DFT-r2SCAN run on ordered Ge2.5Si2.5C in P1 finished: mean density of states in a window of roughly ±0.4 eV centred on EF = 0.109 states/eV per atom
SCAN run on Pt3AuAs8 in R-3, neutral As vacancy (next to 1 As, 1 Au and 2 Pt), 24-atom supercell finished: mean density of states in a window of roughly ±0.4 eV centred on EF = 0.259 states/eV per atom
DFT-r2SCAN run on Fe8Pt in I4/mmm finished: mean density of states in a window of roughly ±0.4 eV centred on EF = 0.543 states/eV per atom, spin polarization near EF = -54.46 %, maximum local spin moment = 2.917 Bohr magnetons
SOGGA run on Sr2Rh4Sn3Bi in P-4m2, neutral Sn vacancy (5-fold site), 30-atom supercell finished: mean density of states in a window of roughly ±0.4 eV centred on EF = 0.578 states/eV per atom
DFT-r2SCAN run on NpIrSn in P-62m finished: mean density of states in a window of roughly ±0.4 eV centred on EF = 0.817 states/eV per atom, spin polarization near EF = 57.68 %, maximum local spin moment = 3.574 Bohr magnetons
SOGGA11 run on Pt2ZnSi2 in C2/m, Ge replacing Si, 25% Ge-doped finished: mean density of states in a window of roughly ±0.4 eV centred on EF = 0.276 states/eV per atom
DFT-r2SCAN run on Nb2Pd9In in P4/mmm, Cd replacing Pd (site 4 of 4), 1 of 18 replaced finished: mean density of states in a window of roughly ±0.4 eV centred on EF = 0.774 states/eV per atom
N12 run on Sc2ZrS3 in P63/mmc, Hf replacing Zr, 1 of 6 replaced finished: mean density of states in a window of roughly ±0.4 eV centred on EF = 0.476 states/eV per atom
DFT (LDA) run on Zr2Ni4GaSb in C2/m finished: mean density of states in a window of roughly ±0.4 eV centred on EF = 0.565 states/eV per atom
DFT-r2SCAN run on TiMo3Ga2C2 in P3m1 finished: mean density of states in a window of roughly ±0.4 eV centred on EF = 0.465 states/eV per atom
DFT-HSE06 run on CoNi13Ge2 in P-6m2 (remark: doubtful: the run may have ended in a false, metastable or unconverged electronic or spin state) finished: mean density of states in a window of roughly ±0.4 eV centred on EF = 0.261 states/eV per atom, spin polarization near EF = -18.48 %
DFT-PBEsol run on C40 TaSi2 in P6422, Li substituting for Si, 16.7% Li finished: mean density of states in a window of roughly ±0.4 eV centred on EF = 0.505 states/eV per atom
PBEsol+SOC run on CoPdNi2Te6 in R3 finished: mean density of states in a window of roughly ±0.4 eV centred on EF = 0.617 states/eV per atom
PBEsol+SOC run on CaNi4O8 in R-3m, Sb replacing Ni (site 1 of 2), 25% Sb-doped finished: mean density of states in a window of roughly ±0.4 eV centred on EF = 0.227 states/eV per atom, total magnetic moment per cell = 2.998 Bohr magnetons, maximum local spin moment = 0.697 Bohr magnetons, max. abs. orbital moment on a single atom = 0.055 Bohr magnetons
WC run on InN in I4/mmm, neutral In vacancy, 32-atom supercell at -2.4% (001) epitaxial strain finished: mean density of states in a window of roughly ±0.4 eV centred on EF = 0.421 states/eV per atom
DFT (LDA) run on Ti2AlN MAX phase, As replacing Al, 1 of 8 replaced finished: mean density of states in a window of roughly ±0.4 eV centred on EF = 0.449 states/eV per atom